Formula; Symmetry; System; Method; Volume per atom [Å3/atom]
trigonal CdSiAsCl; No. 156; external pressure of 6 GPa; vdW-DF-C09; 22.4
tetragonal ZnSiBi₂; No. 122; -; DFT (PBEsol); 30.2